Computed values

| formula | system | functional | remark | nearest-neighbour distance from the molecule's H to surface Ru [Å] | elevation of the precursor's Ru above the highest non-hydrogen atom of the undisturbed layer [Å] | sum of the Bader net atomic charges over the adsorbed molecule [e] |
|---|---|---|---|---|---|---|
| Ru (0001), bare | tricarbonyl(trimethylenemethane)ruthenium adsorbed on a full inhibitor layer of 1-hexene (bound by BuCHCH2 → C6H11* + ½ H2; 4.4 per nm²), less one molecule per cell,, 1.57 nm² cell | r2SCAN+rVV10 | it binds more strongly between the inhibitors | 2.64 | -1.8 | -0.07 |